Simulation summary

α-Al2O3 (space group No. 167), O vacancy complexed with C on the O site, in its lowest form at each charge by DD-r²SCAN (remark: its two charges lie on unlike sites or axes; not checked against measurements) -> (+/0) charge transition level above the VBM 5.27 eV, pressure coefficient of the energy separation from the VBM up to the (+1/0) level 2 meV/GPa, pressure derivative of the (+1/0) level depth below the conduction-band minimum 48 meV/GPa